DFT results

With r²SCAN+U, we obtain for PbLaFe2O6 in Imm2 a Fe-projected spin moment magnitude from a calculation with spin-orbit coupling of 3.77 μ_B and a net spin moment μS from a spin-orbit calculation of 9.00 μB per formula unit.

With r²SCAN+rVV10, we obtain for SrScSb in P4/nmm a Sc-projected spin moment magnitude from a calculation with spin-orbit coupling of 0.79 μ_B and a net spin moment μS from a spin-orbit calculation of 1.72 μB per formula unit.

With r²SCAN+rVV10, we obtain for KReBr6 in C2/c a Re-projected spin moment magnitude from a calculation with spin-orbit coupling of 1.36 μ_B and a net spin moment μS from a spin-orbit calculation of 1.94 μB per formula unit.

With r²SCAN+U, we obtain for Ra2LaCu2TaO8 in P4/mmm a Cu-projected spin moment magnitude from a calculation with spin-orbit coupling of 0.59 μ_B.

Calculations on AcCoTcO6 in P312 with r²SCAN+U yield a Tc-projected spin moment magnitude from a calculation with spin-orbit coupling of 0.55 μ_B.

Calculations on FeIr6Ga5 in Immm with r2SCAN yield a Fe-projected spin moment magnitude from a calculation with spin-orbit coupling of 3.36 μ_B and a net spin moment μS from a spin-orbit calculation of 4.35 μB per formula unit.

With r2SCAN, we obtain for V6AuAl in Pm-3 a V-projected spin moment magnitude from a calculation with spin-orbit coupling of 1.01 μ_B.

With r²SCAN+rVV10, we obtain for Y3Zr3RuBi2 in P-62m a Zr-projected spin moment magnitude from a calculation with spin-orbit coupling of 0.25 μ_B, a Ru-projected spin moment magnitude from a calculation with spin-orbit coupling of 0.28 μ_B and a net spin moment μS from a spin-orbit calculation of 2.72 μB per formula unit.

Calculations on SnV3S6 in P6322 with r2SCAN yield a V-projected spin moment magnitude from a calculation with spin-orbit coupling of 0.75 μ_B.

With r2SCAN, we obtain for Cs3Re4O4(PO4)3 in P-43m a Re-projected spin moment magnitude from a calculation with spin-orbit coupling of 0.24 μ_B and a net spin moment μS from a spin-orbit calculation of 1.89 μB per formula unit.

With r2SCAN, we obtain for CoPtGa2 in P4/mmm a Co-projected spin moment magnitude from a calculation with spin-orbit coupling of 1.10 μ_B and a net spin moment μS from a spin-orbit calculation of 1.03 μB per formula unit.

Calculations on UCoAl in P-62m with r2SCAN yield a U-projected spin moment magnitude from a calculation with spin-orbit coupling of 1.58 μ_B and a net spin moment μS from a spin-orbit calculation of 1.50 μB per formula unit.

With r²SCAN+U, we obtain for Ba2YWO6 in R-3m a W-projected spin moment magnitude from a calculation with spin-orbit coupling of 0.40 μ_B.

With r²SCAN+rVV10, we obtain for AmOBr3 in C2/m an Am-projected spin moment magnitude from a calculation with spin-orbit coupling of 4.35 μ_B, an O-projected spin moment magnitude from a calculation with spin-orbit coupling of 0.23 μ_B and a net spin moment μS from a spin-orbit calculation of 3.91 μB per formula unit.

With r2SCAN, we obtain for CrPd3Au2 in Cmmm a Cr-projected spin moment magnitude from a calculation with spin-orbit coupling of 3.53 μ_B.

With r2SCAN, we obtain for Fr2AgCuF6 in I4/mmm a Cu-projected spin moment magnitude from a calculation with spin-orbit coupling of 1.10 μ_B.

With r²SCAN+rVV10, we obtain for AgV2Te4 in I41/amd a V-projected spin moment magnitude from a calculation with spin-orbit coupling of 1.98 μ_B and a net spin moment μS from a spin-orbit calculation of 3.67 μB per formula unit.

With r2SCAN, we obtain for MnPd4Sb in C2/m a Mn-projected spin moment magnitude from a calculation with spin-orbit coupling of 4.15 μ_B and a net spin moment μS from a spin-orbit calculation of 4.38 μB per formula unit.

Calculations on Pt2MnGe in Cmcm with r2SCAN yield a Mn-projected spin moment magnitude from a calculation with spin-orbit coupling of 4.14 μ_B and a net spin moment μS from a spin-orbit calculation of 4.28 μB per formula unit.

With r2SCAN, we obtain for Cu4HgF12 in Immm a Cu-projected spin moment magnitude from a calculation with spin-orbit coupling of 0.95 μ_B.

Calculations on Ag4NiTeO6 in P-1 with r²SCAN+U yield a Ni-projected spin moment magnitude from a calculation with spin-orbit coupling of 1.68 μ_B and a net spin moment μS from a spin-orbit calculation of 2.00 μB per formula unit.

Calculations on La2ScSn in P4/mmm with r2SCAN yield a Sc-projected spin moment magnitude from a calculation with spin-orbit coupling of 0.51 μ_B.

With r2SCAN, we obtain for Bi6NpO12 in R-3 a Np-projected spin moment magnitude from a calculation with spin-orbit coupling of 0.96 μ_B and a net spin moment μS from a spin-orbit calculation of 0.95 μB per formula unit.

With r2SCAN, we obtain for LiScPu2O8 in Cmmm a Pu-projected spin moment magnitude from a calculation with spin-orbit coupling of 1.79 μ_B.

Calculations on KNpVO6 in C2 with r2SCAN yield a Np-projected spin moment magnitude from a calculation with spin-orbit coupling of 0.74 μ_B and a net spin moment μS from a spin-orbit calculation of 0.93 μB per formula unit.

Calculations on Cr6Rh5Pt in Immm with r2SCAN yield a Cr-projected spin moment magnitude from a calculation with spin-orbit coupling of 2.92 μ_B.

Calculations on FrU(PO4)2 in P-3m1 with r²SCAN+U yield a U-projected spin moment magnitude from a calculation with spin-orbit coupling of 0.82 μ_B and a net spin moment μS from a spin-orbit calculation of 0.93 μB per formula unit.

With r2SCAN, we obtain for Cs2K3OsO6 in C2/m an Os-projected spin moment magnitude from a calculation with spin-orbit coupling of 0.35 μ_B.

Calculations on Cs2NaPuBr6 in Fm-3m with r²SCAN+U yield a Pu-projected spin moment magnitude from a calculation with spin-orbit coupling of 4.62 μ_B and a net spin moment μS from a spin-orbit calculation of 4.85 μB per formula unit.

Calculations on TiTaV2Ge2 in P4mm with r2SCAN yield a V-projected spin moment magnitude from a calculation with spin-orbit coupling of 0.47 μ_B.

With r²SCAN+U, we obtain for EuMnFeCmO6 in F-43m a Eu-projected spin moment magnitude from a calculation with spin-orbit coupling of 6.56 μ_B, a Mn-projected spin moment magnitude from a calculation with spin-orbit coupling of 2.67 μ_B, a Fe-projected spin moment magnitude from a calculation with spin-orbit coupling of 3.79 μ_B, an absolute local spin moment on curium including SOC of 6.53 μ_B and a net spin moment μS from a spin-orbit calculation of 7.88 μB per formula unit.

Calculations on OsI2F2 in Cmmm with r²SCAN+rVV10 yield an Os-projected spin moment magnitude from a calculation with spin-orbit coupling of 0.85 μ_B.